DFT results

| formula | space group | system | functional | theoretical density [g/cm3] | volume change relative to the perfect crystal with the same number of lattice sites (uncertainty at least 0.5 percentage points) [%] |
|---|---|---|---|---|---|
| ruthenium metal (Ru) | P6_3/mmc | Sn randomly substituted for Ru, concentration of 6.2 per 100 host sites | PBEsol | 12.5 | 2.9 |